| formula | space group | functional | E_surf [J/m2] |
|---|---|---|---|
| rhombohedral Y2W2O7(0001) slab | R3m, #160 | r2SCAN | 1.21 |